Calculations on an oxygen dopant on a carbon site (O<sub>C</sub>) (next to 6 Zr) in triclinic Zr<sub>5</sub>TiC<sub>6</sub> (P-1) (1/18 substitution) with DFT-PBEsol (remark: doubtful: it relaxed to a cell whose proportions differ from the given one's by over 8%) yield a density of states N(E) averaged over approximately E<sub>F</sub> ± 0.4 eV of 0.182 states/eV per atom.
With AM05, we obtain for a neutral carbon-on-silicon antisite (C<sub>Si</sub>) in monoclinic Ge<sub>3</sub>SiC (C2/m) (30-atom host supercell) a density of states N(E) averaged over approximately E<sub>F</sub> ± 0.4 eV of 0.091 states/eV per atom.
Calculations on a neutral missing zirconium atom (v<sub>Zr</sub>) (next to 1 Bi and 11 Zr) in tetragonal Zr<sub>8</sub>Bi (I4/mmm) (27-atom host supercell) with DFT (LDA) yield a density of states N(E) averaged over approximately E<sub>F</sub> ± 0.4 eV of 1.238 states/eV per atom.
Calculations on orthorhombic Ca<sub>2</sub>RhPdSn<sub>4</sub> (Amm2) with r2SCAN+SOC yield a density of states N(E) averaged over approximately E<sub>F</sub> ± 0.4 eV of 0.360 states/eV per atom.
With DFT-PBEsol, we obtain for a sheet of NbMo2Se6 a density of states N(E) averaged over approximately E<sub>F</sub> ± 0.4 eV of 0.472 states/eV per atom, a degree of spin polarisation around E<sub>F</sub> of -3.76 % and a maximum local spin moment of 0.128 μ_B.
Calculations on an iron dopant on a cobalt site (Fe<sub>Co</sub>) (site 1 of 3) in rhombohedral Co<sub>3</sub>Pt<sub>3</sub>Cu (R3m) (dopant: Fe, 16.7%) with TM yield a density of states N(E) averaged over approximately E<sub>F</sub> ± 0.4 eV of 0.969 states/eV per atom, a degree of spin polarisation around E<sub>F</sub> of -58.28 %, a total spin moment per cell of 14.21 μ_B and a maximum local spin moment of 2.891 μ_B.
Calculations on an oxygen dopant on a carbon site (O<sub>C</sub>) (site 1 of 2) in monoclinic Nb<sub>2</sub>VCN<sub>2</sub> (Pm) (1/4 substitution) with hybrid DFT (HSE06) yield a density of states N(E) averaged over approximately E<sub>F</sub> ± 0.4 eV of 0.288 states/eV per atom.
With r2SCAN-L, we obtain for Mg3GaSn4 (Pmmm) (remark: doubtful) a density of states N(E) averaged over approximately E<sub>F</sub> ± 0.4 eV of 0.394 states/eV per atom.
With AM05, we obtain for Sr4Mg3Al (P4/mmm) a density of states N(E) averaged over approximately E<sub>F</sub> ± 0.4 eV of 0.753 states/eV per atom.
Calculations on a zinc dopant on a copper site (Zn<sub>Cu</sub>) in tetragonal TaCuAl<sub>6</sub> (P4/mmm) (1/4 substitution) with DFT-PBEsol yield a density of states N(E) averaged over approximately E<sub>F</sub> ± 0.4 eV of 0.498 states/eV per atom.
With hybrid DFT (HSE06), we obtain for a cadmium dopant on an indium site (Cd<sub>In</sub>) (next to 10 In and 2 Y) in cubic YIn<sub>7</sub> (Fm-3m) (1/28 substitution) a density of states N(E) averaged over approximately E<sub>F</sub> ± 0.4 eV of 0.425 states/eV per atom.
With DFT (r2SCAN), we obtain for tetragonal MoIrCo<sub>2</sub> (P4/mmm) a density of states N(E) averaged over approximately E<sub>F</sub> ± 0.4 eV of 0.771 states/eV per atom, a degree of spin polarisation around E<sub>F</sub> of 9.05 % and a maximum local spin moment of 0.898 μ_B.
Calculations on a zirconium dopant on a cobalt site (Zr<sub>Co</sub>) in cubic Co<sub>2</sub>FeSi (Fm-3m) (1/16 substitution) with hybrid DFT (HSE06) yield a density of states N(E) averaged over approximately E<sub>F</sub> ± 0.4 eV of 0.213 states/eV per atom, a degree of spin polarisation around E<sub>F</sub> of 26.34 %, a total spin moment per cell of 43 μ_B and a maximum local spin moment of 3.312 μ_B.
With DFT-PBEsol, we obtain for a silver dopant on a bismuth site (Ag<sub>Bi</sub>) (site 1 of 2) in monoclinic barium bismuth oxide (C2/m) (1/6 substitution) a density of states N(E) averaged over approximately E<sub>F</sub> ± 0.4 eV of 0.113 states/eV per atom.
Calculations on a scandium dopant on a titanium site (Sc<sub>Ti</sub>) in Ti<sub>2</sub>AlC MAX phase (P6<sub>3</sub>/mmc) (dopant: Sc, 6.25%) with DFT (r2SCAN) yield a density of states N(E) averaged over approximately E<sub>F</sub> ± 0.4 eV of 0.383 states/eV per atom.
Calculations on tetragonal La<sub>2</sub>Y<sub>4</sub>Sn<sub>3</sub>O<sub>2</sub> (I4/mmm) with WC (remark: doubtful: the average over energy may be far from the value at the Fermi level itself, and can even change the other way) yield a density of states N(E) averaged over approximately E<sub>F</sub> ± 0.4 eV of 0.548 states/eV per atom.
With mBEEF, we obtain for cubic K2O6RuSc (Fm-3m, No. 225) a density of states N(E) averaged over approximately E<sub>F</sub> ± 0.4 eV of 0.415 states/eV per atom.
With hybrid DFT (HSE06), we obtain for Rh5Ge3 (Pbam) a density of states N(E) averaged over approximately E<sub>F</sub> ± 0.4 eV of 0.397 states/eV per atom.
Calculations on a neutral titanium-on-germanium antisite (Ti<sub>Ge</sub>) in hexagonal Ti<sub>6</sub>PtGe<sub>2</sub> (P-62m) (27-atom host supercell) with hybrid DFT (HSE06) yield a density of states N(E) averaged over approximately E<sub>F</sub> ± 0.4 eV of 0.675 states/eV per atom.
With DFT-PBEsol, we obtain for trigonal PdNiCuIn<sub>2</sub> (P3m1) a density of states N(E) averaged over approximately E<sub>F</sub> ± 0.4 eV of 0.474 states/eV per atom, an isotropic shear modulus μ (Hill approximation) of 25.00 GPa, a VRH-averaged elastic modulus E of 70.10 GPa, a c<sub>11</sub> of 156.7 GPa, a c<sub>12</sub> of 110.6 GPa and a c<sub>13</sub> of 79.57 GPa.
Calculations on a bromine dopant on a tellurium site (Br<sub>Te</sub>) in orthorhombic ScTeS (Cmcm) (1/12 substitution) with DFT-PBEsol yield a density of states N(E) averaged over approximately E<sub>F</sub> ± 0.4 eV of 0.342 states/eV per atom.
Calculations on substitutional chromium (Cr<sub>Fe</sub>) in epsilon-elemental iron (1/36 substitution) with v2-sregTM (remark: doubtful) yield a density of states N(E) averaged over approximately E<sub>F</sub> ± 0.4 eV of 0.982 states/eV per atom, a degree of spin polarisation around E<sub>F</sub> of 0.39 % and a maximum local spin moment of 1.948 μ_B.
Calculations on a cadmium dopant on a manganese site (Cd<sub>Mn</sub>) in L12 MnNi<sub>3</sub> (1/8 substitution) with r2SCAN+rVV10 yield a density of states N(E) averaged over approximately E<sub>F</sub> ± 0.4 eV of 0.697 states/eV per atom, a degree of spin polarisation around E<sub>F</sub> of -28.73 %, a total spin moment per cell of 39.6 μ_B and a maximum local spin moment of 3.602 μ_B.
With HISS, we obtain for a neutral lanthanum-on-platinum antisite (La<sub>Pt</sub>) in monoclinic La<sub>3</sub>Pt<sub>2</sub>Si<sub>4</sub> (C2/m) (27-atom host supercell) a density of states N(E) averaged over approximately E<sub>F</sub> ± 0.4 eV of 0.401 states/eV per atom.
With hybrid DFT (HSE06), we obtain for a neutral aluminum-on-platinum antisite (Al<sub>Pt</sub>) in hexagonal Ti<sub>2</sub>PtNiAl<sub>2</sub> (P-6m2) (36-atom host supercell) a density of states N(E) averaged over approximately E<sub>F</sub> ± 0.4 eV of 0.528 states/eV per atom.
Calculations on a nickel dopant on a platinum site (Ni<sub>Pt</sub>) in hexagonal BaPtCu (P-6m2) (1/8 substitution) with OFR2 yield a density of states N(E) averaged over approximately E<sub>F</sub> ± 0.4 eV of 0.464 states/eV per atom.
With hybrid DFT (HSE06), we obtain for a neutral missing platinum atom (v<sub>Pt</sub>) (site 2 of 5) in tetragonal NbMnPt<sub>14</sub> (P4/mmm) (32-atom host supercell) a density of states N(E) averaged over approximately E<sub>F</sub> ± 0.4 eV of 0.647 states/eV per atom, a degree of spin polarisation around E<sub>F</sub> of -8.63 % and a maximum local spin moment of 4.358 μ_B.
Calculations on monoclinic Mo<sub>6</sub>ScCo<sub>17</sub> (C2) with HSE12s yield a density of states N(E) averaged over approximately E<sub>F</sub> ± 0.4 eV of 0.476 states/eV per atom.
Calculations on a neutral missing ruthenium atom (v<sub>Ru</sub>) (site 2 of 2) in tetragonal Sc<sub>5</sub>Ru<sub>4</sub>Ga (P4/mmm) (40-atom host supercell) with DFT (r2SCAN) yield a density of states N(E) averaged over approximately E<sub>F</sub> ± 0.4 eV of 0.605 states/eV per atom.
Calculations on Mg2CrRh5B2 (P4/mbm) with DFT-PBEsol (remark: not the ground state) yield a density of states N(E) averaged over approximately E<sub>F</sub> ± 0.4 eV of 0.502 states/eV per atom, a degree of spin polarisation around E<sub>F</sub> of 47.74 % and a maximum local spin moment of 1.820 μ_B.
Calculations on a neutral aluminum-on-zirconium antisite (Al<sub>Zr</sub>) (next to 8 In and 4 Zr) in tetragonal Zr<sub>3</sub>In<sub>2</sub>Al (P4/mmm) (24-atom host supercell) with r2SCAN+SOC yield a density of states N(E) averaged over approximately E<sub>F</sub> ± 0.4 eV of 0.555 states/eV per atom.
Calculations on a neutral antimony-on-calcium antisite (Sb<sub>Ca</sub>) in tetragonal Ca<sub>4</sub>InSb (P4/mmm) (24-atom host supercell) with TM yield a density of states N(E) averaged over approximately E<sub>F</sub> ± 0.4 eV of 0.463 states/eV per atom.